Calculated properties

Formula; Space group; System; observed; Method; Remark; Result
AuCu2GaS4 (gold copper gallium sulfide); I-42m; (001) in-plane biaxial strain of +2%; -; PET-OMat-S (machine-learned potential); -; average volume per atom 19.7 Å^3/atom
Pb2GeSiP4; I-4; -; -; HSE06; doubtful: it includes the strain energy of another functional's geometry; ΔEf 0.05 eV atom⁻¹
V5Co intermetallic; Cmmm; (001) in-plane biaxial strain of +1.5%; -; r²SCAN; -; "unit-cell edge length a 2.992 Å; unit-cell edge length b 12.53 Å; c-axis lattice parameter 4.077 Å; density 6.816 g/cm3; mean nearest-neighbour distance 2.529 Å; minimum first-shell distance around Co 2.529 Å"
CHN5Te3; Cc; -; -; rVV10; -; "density of states within about 0.4 eV of the Fermi energy 0.222 states/eV per atom; GH 7.97 GPa; E_Hill 21.54 GPa; Poisson's ratio from the Hill-averaged bulk and shear moduli 0.352"
Fe5Pt3 intermetallic; I-4m2; at a pressure of 3 GPa; -; PBEsol; -; net spin moment 1.81 μB per atom
CTe2; P42/mnm; -; -; rVV10; -; calculated band gap 0.43 eV
RuMn2Al3 intermetallic; P4/mmm; -; -; r2SCAN+SOC; -; net spin moment 0.95 μB per atom
In2Ga4Te5Se; Cm; (010) in-plane biaxial strain of +3%; -; PET-MAD-S 1.6+D3(BJ) (machine-learned potential); -; average volume per atom 32.6 Å^3/atom
Y4CuAg2In; R-3m; -; -; HSE06; -; density of states within about 0.2 eV of the Fermi energy 0.472 states/eV per atom
PtCu3Al3 intermetallic; R3m; -; -; PET-MAD-S 1.6 (machine-learned potential); without LO-TO splitting; highest optical phonon frequency at Γ 388 cm^-1
VW3Se8 (vanadium tungsten selenide); Imm2; -; -; GFN1-xTB (tight binding); -; density of states within about 0.4 eV of the Fermi energy 0.415 states/eV per atom
CdHg2S2Se; R3m; -; -; vdW-DF-cx; -; ΔEf -0.42 eV atom⁻¹
RuPd2NiSi4 (ruthenium palladium nickel silicide); Pm; under uniaxial strain of -1% in the [010] direction; -; r2SCAN+rVV10; -; density of states within about 0.2 eV of the Fermi energy 0.208 states/eV per atom
In4BaAs2 (indium barium arsenide); R-3m; in the Li4BaAs2 lattice; -; r2SCAN+rVV10; -; density of states within about 0.2 eV of the Fermi energy 0.592 states/eV per atom
C20H20S2; P-1; -; -; r²SCAN; doubtful; hole eff. mass (directional harmonic avg.) 3.887 mₑ
La2Ag3Al4Ge; P-4m2; -; -; HSEsol+SOC; -; calculated band gap 0.00 eV
Pb2STe; R3m; (0001) biaxial strain, ε∥ = +1%, ε⊥ = 0; -; r²SCAN; doubtful; hole eff. mass (directional harmonic avg.) 0.182 mₑ
In2CS; I-42d; uniaxial ε_[110] = +4.5%, ε⊥ = 0; -; MACE-MPA-0 (machine-learned potential); -; "strain energy 11.16 meV/atom; stress along the uniaxial loading direction (positive for tension) 3.591 GPa"
TiAu3 intermetallic; Pmmn; -; -; LDA; -; density of states within about 0.2 eV of the Fermi energy 0.668 states/eV per atom
Ba3CoC4 (barium cobalt carbide); C2/m; -; -; r2SCAN+rVV10; -; average volume per atom 20.5 Å^3/atom
beta-GeTe; -; at a pressure of 2 GPa; GeTe (amorphous) at ambient pressure: optical gap = 0.5 eV (300 K, photon energy where absorption coefficient is 100 cm-1, optical absorption); HSE06; doubtful; calculated band gap 0.29 eV
NaAgC2N2; R-3m; -; -; HSE06; -; "strong-absorption edge at α = 10 × 10⁴ cm⁻¹ 3.797 eV; power reflection coefficient at 589 nm 8.497 %; RI at 589 nm 1.823; extinction coefficient at 589 nm 0.000; RI at 193 nm 1.944; extinction coefficient at 193 nm 0.503"
BiNiO3 (bismuth nickel oxide); R3m; in the BiFeO3 lattice; -; r²SCAN; -; net spin moment 0.20 μB per atom
TiMoNi4Ag2 intermetallic; P-4m2; -; -; r²SCAN; -; ΔEf 0.25 eV atom⁻¹